DFT results

According to r2SCAN meta-GGA, OsSc₆Sb₂ in P6̄2m, no. 189 has a formation enthalpy of -0.8 eV atom⁻¹.

At the G₀W₀@r²SCAN level, δ-aluminum oxyhydroxide in Pmn2₁, no. 31 shows a calculated lowest direct G₀W₀ quasiparticle gap including SOC of 9.39 eV and a calculated difference between the direct and fundamental band gaps (G0W0+SOC) of 0.00 eV.

At the r2SCAN meta-GGA level, Zr₄ScN₅ in C2/m, no. 12 shows a G of 164 GPa and an E of 406 GPa.

According to r2SCAN meta-GGA, Y₁₁Tm₅O₂₄ in P1, no. 1 has a K0 of 154 GPa.

At the Boltzmann equation in PET-MAD, on a structure that the potential relaxed and DFT didn't level, cubic BaSnO3 in Pm-3m (temperature: 300) shows a coherence fraction κC/κL at room temperature (MLIP, BTE) of 3.21 %, a relative weight of the four-phonon channel in the scattering of phonons that carry heat, from MLIP-based Boltzmann transport at room temperature of 10.3 %, a phonon mean free path at which the normalized cumulative κL reaches 0.5 (BTE with an MLFF, T = 300 K) of 12.2 nm, an aa component of the lattice thermal conductivity tensor at room temperature (phonon Boltzmann equation, ML interatomic potential) of 8.90 W/mK, a lattice thermal conductivity along the b axis at room temperature from the Boltzmann transport equation with a machine-learning potential of 8.90 W/mK and a κL,c(300 K) from MLIP + phonon BTE of 8.90 W/mK. Experimentally, it has a thermal conductivity of 9.7 W/(m K) (ceramic, 298 K, 95% dense, laser flash) and a thermal conductivity of 9.7 W/(m K) (cubic, ceramic, 298 K).

At the HSE06 hybrid DFT level, WHfO₄ in I4₁/amd, no. 141 (temperature: 300) shows a fractional four-phonon scattering rate Γ4/Γ_tot of heat-carrying phonons at room temperature from the HSE06 Boltzmann transport equation (BTE) of 4.6 % and a phonon MFP at 50% of cumulative κL at room temperature from the HSE06 Boltzmann transport equation of 26.9 nm.

According to r2SCAN meta-GGA, Ho5SiS5 in C2/m (remark: 4f moments left out) has a magnetization M of 0.0 μB per atom.

According to HSE06 hybrid DFT, CdSnGeAsP in P1 (remark: without spin-orbit coupling) has a calculated band gap of 0.1 eV.

According to r²SCAN+rVV10, Bi2TeS2 in R-3m has an aa component of the lattice thermal conductivity tensor at room temperature (BTE with r2SCAN force constants) of 2.38 W/mK, a r2SCAN lattice thermal conductivity κL in the b direction at room temperature from the phonon Boltzmann equation of 2.38 W/mK, a c-axis lattice thermal conductivity at room temperature from the Boltzmann transport equation with r2SCAN of 0.73 W/mK, a phonon mean free path at 50% cumulative lattice thermal conductivity at room temperature (BTE, r2SCAN) of 13.4 nm, a lattice contribution to the thermal conductivity at room temperature (directional average, single isotope per element, r2SCAN + BTE) of 1.84 W/mK and a four-phonon (4ph) share of scattering among the phonons responsible for heat transport at room temperature from the Peierls–Boltzmann equation in r2SCAN of 12.0 %.

At the r2SCAN meta-GGA level, ordered Ti₂In₀.₅Al₀.₅N in P3̄m1, no. 164 shows a formation enthalpy of -1.2 eV atom⁻¹.

At the r2SCAN meta-GGA level, ordered CuIn₀.₅Ga₀.₅Te₂ in I4̄, no. 82 shows a G of 25 GPa and an E of 64 GPa.

According to r2SCAN meta-GGA, BeCd₃Se₄ in P4̄3m, no. 215 has an electronic part of the relative permittivity at the r²SCAN level of 6.31.

According to r²SCAN+rVV10, In₅Hg₂Te₂(100) surface in Cmce, no. 64 has a surface formation energy of 0.4 J/m^2.

According to Boltzmann equation in r²SCAN, SnZnMgO₄ in Imma, no. 74 has a wave-like tunneling fraction of the lattice thermal conductivity at room temperature from the Boltzmann transport equation with r2SCAN of 1.63 %, a max/min LTC anisotropy at room temperature (DFT-r2SCAN + BTE) of 1.38, a r2SCAN BTE phonon thermal conductivity κph in the direction of poorest heat conduction at room temperature of 17.37 W/mK, a mean relative spectral width of the phonon modes at room temperature from Boltzmann transport theory at the r²SCAN level of 1.18 %, a mean κ_lat at room temperature obtained by solving the phonon Boltzmann equation with r2SCAN force constants of 20.04 W/mK and a r2SCAN orientationally averaged lattice thermal conductivity κ_lat for 20 nm grains at room temperature of 4.72 W/mK.

At the DFT (PBEsol) level, Ga₅Ni₂Y in Immm, no. 71 shows a calculated band gap of 0.0 eV.

At the r2SCAN meta-GGA level, ZrAs2 in Pnma shows a Fermi velocity (RMS average) of 4.42 10⁵ m/s, a plasma frequency along the a axis of 2.09 eV, a Drude plasma frequency for E ∥ b of 1.90 eV and a ħω_p,c of 1.14 eV.

According to HSE06+D3, zircon-type lanthanum vanadate has a formation enthalpy of -3.1 eV atom⁻¹.

At the r2SCAN meta-GGA level, the (111) surface of Co20Al3B6 in Fm-3m shows a surface formation energy of 2.3 J/m^2.

At the r2SCAN meta-GGA level, CuLaTeS in P2₁/c, no. 14 shows a κL along the highest-κ direction at room temperature (r2SCAN, BTE) of 2.25 W/mK.

At the perturbation theory (r²SCAN) level, BiSbTeSe₂ in R3m, no. 160 shows an electronic dielectric constant supplied to AMSET of 21.1.

According to isotropic Eliashberg theory in r²SCAN, Mg2Rh5SiB2 in P4/mbm has a superconducting Tc within the isotropic approximation to Eliashberg theory of 0.0 K.

At the r2SCAN meta-GGA level, YGeH in Cmcm, no. 63 shows a G of 52 GPa and an E of 130 GPa.

At the r²SCAN+rVV10 level, Rh₄SrSb₂ in P4₂/mnm, no. 136 shows a K0 of 146 GPa.

At the phonons alone in r²SCAN, at 300 K level, AuNi₂La₂ in Cmmm, no. 65 shows a mean free path of conduction electrons at room temperature with the r2SCAN meta-GGA of 4.1 nm.